Simulation summary

protonolysis reaction NiCl2(g) + PH3(g) → Ni(PH2)Cl(g) + HCl(g) by ωB97X-D3(BJ) -> r(Ni–Cl) of the reacting bond in the first reactant 2.07 angstrom, Mayer bond order of the reacting Ni-Cl bond in the first reactant 1.15, Hirshfeld charge of Ni in the first reactant 0.41 e, length of the hydrogen–phosphorus bond that reacts in the second reactant 1.42 angstrom, Mayer bond index for the H-P bond that reacts in the second reactant 0.98